Simulation summary

Crystal & Space group & Theory & Bulk modulus [GPa] \\
\hline
L12 TiNi3 & Pm-3m & HSE06 & 212 \\